1. the reaction CHOH* → HCO* + H* on Si-terminated IrSi(011) (axes b < a < c): harmonic transition-state theory on r2SCAN+rVV10//rev-vdW-DF2 (remark: the same calculation in rev-vdW-DF2 missed its lab check on barriers) decadic logarithm of the forward rate coefficient in s⁻¹ at 200 °C 9.1, decadic logarithm of the forward rate coefficient in s⁻¹ at 300 °C 9.7, decadic logarithm of the forward rate coefficient in s⁻¹ at 400 °C 10.1, log10 of the reverse rate coefficient in s⁻¹ per surface site at 300 °C, for unit coverages of the reacting species 0.8
2. elementary step CH₃NH₂* → CH₃* + NH₂* on HfN(100) with mixed Hf/N termination: harmonic transition-state theory on RPBE//rev-vdW-DF2 (remark: the program warned about an electronic state) decadic logarithm of the forward rate coefficient in s⁻¹ at 200 °C -1.3, decadic logarithm of the forward rate coefficient in s⁻¹ at 300 °C 1.3, decadic logarithm of the forward rate coefficient in s⁻¹ at 400 °C 3.1, log10 of the reverse rate coefficient in s⁻¹ per surface site at 300 °C, for unit coverages of the reacting species -10.2, log10 γ at 300 °C, γ = reaction probability per gas-surface collision -10.9
3. CH₃CCHC(CH₃)O* + O* -> CH₃CCHC(CH₂)O* + OH* on Mo (110): harmonic transition-state theory on r2SCAN+rVV10//rev-vdW-DF2 (remark: the same calculation in rev-vdW-DF2 missed its lab check on barriers) log10 of the forward rate coefficient in s⁻¹ per surface site at 200 °C, for unit coverages of the reactants -0.7, log10 of the forward rate coefficient in s⁻¹ per surface site at 300 °C, for unit coverages of the reactants 1.6, log10 of the forward rate coefficient in s⁻¹ per surface site at 400 °C, for unit coverages of the reactants 3.3, log10 of the reverse rate coefficient in s⁻¹ per surface site at 300 °C, for unit coverages of the reacting species 6.2
4. Nb(cyclo[CCHCHCHCH])(CO)₄* → Nb(CO)₄* + cyclo[CCHCHCHCH]* on Si-terminated NbSi₂(10-12): harmonic transition-state theory on optB88-vdW//rev-vdW-DF2 (remark: the same calculation in rev-vdW-DF2 missed its lab check on barriers; the surface itself rearranges) decadic logarithm of the forward rate coefficient in s⁻¹ at 200 °C 3.8, decadic logarithm of the forward rate coefficient in s⁻¹ at 300 °C 5.9, decadic logarithm of the forward rate coefficient in s⁻¹ at 400 °C 7.4, log10 of the reverse rate coefficient in s⁻¹ per surface site at 300 °C, for unit coverages of the reacting species -1.9
5. bond-breaking step that turns adsorbed SiCl₄ into adsorbed SiCl₃ plus chlorine adatom on Ni/Si-terminated NiSi(111): harmonic transition-state theory on rev-vdW-DF2 (remark: this method missed its lab check on barriers) decadic logarithm of the forward rate coefficient in s⁻¹ at 200 °C 6.9, decadic logarithm of the forward rate coefficient in s⁻¹ at 300 °C 7.8, decadic logarithm of the forward rate coefficient in s⁻¹ at 400 °C 8.5, log10 of the reverse rate coefficient in s⁻¹ per surface site at 300 °C, for unit coverages of the reacting species -5.5, log10 γ at 300 °C, γ = reaction probability per gas-surface collision -4.7
6. the reaction SiH2OC(CH3)(CHC(CH3)(O))* → acac* + SiH2* on Rh(211), acac: acetylacetonate: harmonic transition-state theory on rev-vdW-DF2 (remark: this method missed its lab check on barriers; the barrier may be too low, as DFT didn't follow the whole path) decadic logarithm of the forward rate coefficient in s⁻¹ at 200 °C 5.1, decadic logarithm of the forward rate coefficient in s⁻¹ at 300 °C 6.7, decadic logarithm of the forward rate coefficient in s⁻¹ at 400 °C 7.8, log10 of the reverse rate coefficient in s⁻¹ per surface site at 300 °C, for unit coverages of the reacting species 6.3
7. the reaction Ti(N(CH3)2)(Cp)* → Ti(Cp)* + N(CH3)2* on Al-terminated γ-TiAl(110): harmonic transition-state theory on r2SCAN+rVV10//rev-vdW-DF2 (remark: the same calculation in rev-vdW-DF2 missed its lab check on barriers; the energy of spin polarization is rev-vdW-DF2's; the slab's lower magnetic state isn't used) decadic logarithm of the forward rate coefficient in s⁻¹ at 200 °C 2.0, decadic logarithm of the forward rate coefficient in s⁻¹ at 300 °C 4.0, decadic logarithm of the forward rate coefficient in s⁻¹ at 400 °C 5.4, log10 of the reverse rate coefficient in s⁻¹ per surface site at 300 °C, for unit coverages of the reacting species 5.2
8. surface dissociation step NHNH(ad) → 2 NH(ad) on TiN(100), N/Ti termination: harmonic transition-state theory on RPBE//rev-vdW-DF2 decadic logarithm of the forward rate coefficient in s⁻¹ at 200 °C -0.8, decadic logarithm of the forward rate coefficient in s⁻¹ at 300 °C 1.9, decadic logarithm of the forward rate coefficient in s⁻¹ at 400 °C 3.7, log10 of the reverse rate coefficient in s⁻¹ per surface site at 300 °C, for unit coverages of the reacting species -3.3, log10 γ at 300 °C, γ = reaction probability per gas-surface collision -4.2
9. scission of surface-bound CCCCC into surface-bound CCCC and a carbon adatom on the Al termination of RuAl(100): harmonic transition-state theory on RPBE//rev-vdW-DF2 (remark: a much lower path may exist) decadic logarithm of the forward rate coefficient in s⁻¹ at 200 °C -8.3, decadic logarithm of the forward rate coefficient in s⁻¹ at 300 °C -4.5, decadic logarithm of the forward rate coefficient in s⁻¹ at 400 °C -1.8, log10 of the reverse rate coefficient in s⁻¹ per surface site at 300 °C, for unit coverages of the reacting species 4.3
10. splitting of adsorbed SiCl₂OH into adsorbed SiClOH and one chlorine adatom on the silicon-terminated (10-11) plane of hexagonal MoSi₂: harmonic transition-state theory on optB88-vdW//rev-vdW-DF2 (remark: the same calculation in rev-vdW-DF2 missed its lab check on barriers) decadic logarithm of the forward rate coefficient in s⁻¹ at 200 °C 8.6, decadic logarithm of the forward rate coefficient in s⁻¹ at 300 °C 9.4, decadic logarithm of the forward rate coefficient in s⁻¹ at 400 °C 9.9, log10 of the reverse rate coefficient in s⁻¹ per surface site at 300 °C, for unit coverages of the reacting species 7.1
11. dissociation of adsorbed CH₂CO into adsorbed CHCO and H on Ru(10-11): harmonic transition-state theory on optB88-vdW//rev-vdW-DF2 (remark: the same calculation in rev-vdW-DF2 missed its lab check on barriers) decadic logarithm of the forward rate coefficient in s⁻¹ at 200 °C 7.9, decadic logarithm of the forward rate coefficient in s⁻¹ at 300 °C 8.9, decadic logarithm of the forward rate coefficient in s⁻¹ at 400 °C 9.5, log10 of the reverse rate coefficient in s⁻¹ per surface site at 300 °C, for unit coverages of the reacting species 6.6, log10 γ at 300 °C, γ = reaction probability per gas-surface collision 0.0
12. the reaction NH* → H* + N* on Si-terminated tetragonal WSi2(112): harmonic transition-state theory on optB88-vdW//rev-vdW-DF2 (remark: the same calculation in rev-vdW-DF2 missed its lab check on barriers; the surface itself rearranges) decadic logarithm of the forward rate coefficient in s⁻¹ at 200 °C 1.0, decadic logarithm of the forward rate coefficient in s⁻¹ at 300 °C 3.1, decadic logarithm of the forward rate coefficient in s⁻¹ at 400 °C 4.7, log10 of the reverse rate coefficient in s⁻¹ per surface site at 300 °C, for unit coverages of the reacting species 0.6
13. Al–Cl bond cleavage (Al(CH₃CH(CH₂)CH₃)3Cl* → Al(CH₃CH(CH₂)CH₃)3* + Cl*) on the Al/Ni termination of NiAl(110): harmonic transition-state theory on rev-vdW-DF2 (remark: this method missed its lab check on barriers) decadic logarithm of the forward rate coefficient in s⁻¹ at 200 °C 8.6, decadic logarithm of the forward rate coefficient in s⁻¹ at 300 °C 9.5, decadic logarithm of the forward rate coefficient in s⁻¹ at 400 °C 10.1, log10 of the reverse rate coefficient in s⁻¹ per surface site at 300 °C, for unit coverages of the reacting species 8.2
14. the reaction BOH* → OH* + B* on W(110): harmonic transition-state theory on RPBE//rev-vdW-DF2 decadic logarithm of the forward rate coefficient in s⁻¹ at 200 °C -2.3, decadic logarithm of the forward rate coefficient in s⁻¹ at 300 °C 0.1, decadic logarithm of the forward rate coefficient in s⁻¹ at 400 °C 1.8, log10 of the reverse rate coefficient in s⁻¹ per surface site at 300 °C, for unit coverages of the reacting species 4.7
15. elementary step CH₃C(N)NCH(CH)CH₂* → CH₃C(N)N* + CH₂CHCH* on CoAl(110) with mixed Al/Co termination: harmonic transition-state theory on rev-vdW-DF2 (remark: this method missed its lab check on barriers) decadic logarithm of the forward rate coefficient in s⁻¹ at 200 °C 7.1, decadic logarithm of the forward rate coefficient in s⁻¹ at 300 °C 8.2, decadic logarithm of the forward rate coefficient in s⁻¹ at 400 °C 9.0, log10 of the reverse rate coefficient in s⁻¹ per surface site at 300 °C, for unit coverages of the reacting species 3.7
16. the reaction Al(C2H5)3F* → Al(C2H5)2F* + C2H5* on Al/Ir-terminated IrAl(110): harmonic transition-state theory on r2SCAN+rVV10//rev-vdW-DF2 (remark: the same calculation in rev-vdW-DF2 missed its lab check on barriers; a bond is so stretched that an adsorbate may be little more than its pieces) decadic logarithm of the forward rate coefficient in s⁻¹ at 200 °C 12.8, decadic logarithm of the forward rate coefficient in s⁻¹ at 300 °C 13.0, decadic logarithm of the forward rate coefficient in s⁻¹ at 400 °C 13.1
17. the reaction NH3* + Cl* → NH2* + HCl* on Si-terminated C54-TiSi2(111): harmonic transition-state theory on RPBE//rev-vdW-DF2 log10 of the forward rate coefficient in s⁻¹ per surface site at 200 °C, for unit coverages of the reactants 3.8, log10 of the forward rate coefficient in s⁻¹ per surface site at 300 °C, for unit coverages of the reactants 5.4, log10 of the forward rate coefficient in s⁻¹ per surface site at 400 °C, for unit coverages of the reactants 6.5, log10 of the reverse rate coefficient in s⁻¹ per surface site at 300 °C, for unit coverages of the reacting species 8.7
18. dissociation of adsorbed SiH₃OH into adsorbed SiH₃ and adsorbed OH on the Ru/Si-terminated (110) surface of CsCl-type RuSi: harmonic transition-state theory on r2SCAN+rVV10//rev-vdW-DF2 (remark: the same calculation in rev-vdW-DF2 missed its lab check on barriers; it probably has a faster way to split) decadic logarithm of the forward rate coefficient in s⁻¹ at 200 °C 1.9, decadic logarithm of the forward rate coefficient in s⁻¹ at 300 °C 3.7, decadic logarithm of the forward rate coefficient in s⁻¹ at 400 °C 5.0, log10 of the reverse rate coefficient in s⁻¹ per surface site at 300 °C, for unit coverages of the reacting species 10.5, log10 γ at 300 °C, γ = reaction probability per gas-surface collision 0.0
19. the reaction CH2CH(CH)O* → CHCH(CH)O* + H* on Ir(211): harmonic transition-state theory on rev-vdW-DF2 (remark: this method missed its lab check on barriers) decadic logarithm of the forward rate coefficient in s⁻¹ at 200 °C 9.5, decadic logarithm of the forward rate coefficient in s⁻¹ at 300 °C 10.2, decadic logarithm of the forward rate coefficient in s⁻¹ at 400 °C 10.7, log10 of the reverse rate coefficient in s⁻¹ per surface site at 300 °C, for unit coverages of the reacting species 5.3
20. the reaction COH* → OH* + C* on Al-terminated θ-CuAl2(001): harmonic transition-state theory on r2SCAN+rVV10//rev-vdW-DF2 (remark: the same calculation in rev-vdW-DF2 missed its lab check on barriers) decadic logarithm of the forward rate coefficient in s⁻¹ at 200 °C 9.2, decadic logarithm of the forward rate coefficient in s⁻¹ at 300 °C 9.7, decadic logarithm of the forward rate coefficient in s⁻¹ at 400 °C 10.2, log10 of the reverse rate coefficient in s⁻¹ per surface site at 300 °C, for unit coverages of the reacting species -5.9
21. SiH₃SiH₂SiH₂* → SiH₂SiH₂* + SiH₃* on Si-terminated Mo₃Si(110): harmonic transition-state theory on r2SCAN+rVV10//rev-vdW-DF2 (remark: the same calculation in rev-vdW-DF2 missed its lab check on barriers; an adsorbate has partly split) decadic logarithm of the forward rate coefficient in s⁻¹ at 200 °C 10.5, decadic logarithm of the forward rate coefficient in s⁻¹ at 300 °C 10.9, decadic logarithm of the forward rate coefficient in s⁻¹ at 400 °C 11.1
22. H₂(a) → 2 H(a), Al₃Sc(111), Al/Sc termination: harmonic transition-state theory on optB88-vdW//rev-vdW-DF2 (remark: the same calculation in rev-vdW-DF2 missed its lab check on barriers; DFT didn't follow the whole path) decadic logarithm of the forward rate coefficient in s⁻¹ at 200 °C 7.8, decadic logarithm of the forward rate coefficient in s⁻¹ at 300 °C 8.5, decadic logarithm of the forward rate coefficient in s⁻¹ at 400 °C 9.1, log10 of the reverse rate coefficient in s⁻¹ per surface site at 300 °C, for unit coverages of the reacting species 3.8, log10 γ at 300 °C, γ = reaction probability per gas-surface collision -3.7
23. reaction CH₃NH* → CH₃* + NH* on Si-terminated MnP-type RhSi(011) (axes b < a < c): harmonic transition-state theory on RPBE//rev-vdW-DF2 decadic logarithm of the forward rate coefficient in s⁻¹ at 200 °C -18.5, decadic logarithm of the forward rate coefficient in s⁻¹ at 300 °C -13.2, decadic logarithm of the forward rate coefficient in s⁻¹ at 400 °C -9.4, log10 of the reverse rate coefficient in s⁻¹ per surface site at 300 °C, for unit coverages of the reacting species -8.4
24. the reaction Al(Me-amd)(C2H5)2* → Al(Me-amd)(C2H5)* + C2H5* on Al/Rh-terminated RhAl(110), Me-amd: N,N'-dimethylacetamidinate: harmonic transition-state theory on optB88-vdW//rev-vdW-DF2 (remark: the same calculation in rev-vdW-DF2 missed its lab check on barriers) decadic logarithm of the forward rate coefficient in s⁻¹ at 200 °C 11.0, decadic logarithm of the forward rate coefficient in s⁻¹ at 300 °C 11.4, decadic logarithm of the forward rate coefficient in s⁻¹ at 400 °C 11.7, log10 of the reverse rate coefficient in s⁻¹ per surface site at 300 °C, for unit coverages of the reacting species 7.0, log10 γ at 300 °C, γ = reaction probability per gas-surface collision 0.0
25. the reaction Al(CH3CH(CH2)CH3)3I* + TaI4* → Al(CH3CH(CH2)CH3)2I* + Ta(CH3CH(CH2)CH3)I4* on Al-terminated Al3Ta(110): harmonic transition-state theory on rev-vdW-DF2 (remark: this method missed its lab check on barriers; a lower path, on which other bonds change too, may exist; further bonds break past the saddle) log10 of the forward rate coefficient in s⁻¹ per surface site at 200 °C, for unit coverages of the reactants -13.7, log10 of the forward rate coefficient in s⁻¹ per surface site at 300 °C, for unit coverages of the reactants -9.2, log10 of the forward rate coefficient in s⁻¹ per surface site at 400 °C, for unit coverages of the reactants -6.0, log10 of the reverse rate coefficient in s⁻¹ per surface site at 300 °C, for unit coverages of the reacting species -2.1
26. the reaction Ta(HF)NF2* → TaNF2* + HF* on N-terminated ε-TaN(10-11): harmonic transition-state theory on RPBE//rev-vdW-DF2 (remark: freeing the products takes more than this barrier; a reactant or product has no intact minimum; further bonds break past the saddle) decadic logarithm of the forward rate coefficient in s⁻¹ at 200 °C 12.5, decadic logarithm of the forward rate coefficient in s⁻¹ at 300 °C 12.6, decadic logarithm of the forward rate coefficient in s⁻¹ at 400 °C 12.6
27. splitting of chemisorbed CH₃NH₂ into adsorbed CH₃NH and a hydrogen adatom on Al-terminated Al₃Ti(110): harmonic transition-state theory on r2SCAN+rVV10//rev-vdW-DF2 (remark: the same calculation in rev-vdW-DF2 missed its lab check on barriers) decadic logarithm of the forward rate coefficient in s⁻¹ at 200 °C 1.7, decadic logarithm of the forward rate coefficient in s⁻¹ at 300 °C 3.7, decadic logarithm of the forward rate coefficient in s⁻¹ at 400 °C 5.2, log10 of the reverse rate coefficient in s⁻¹ per surface site at 300 °C, for unit coverages of the reacting species 0.6, log10 γ at 300 °C, γ = reaction probability per gas-surface collision -3.4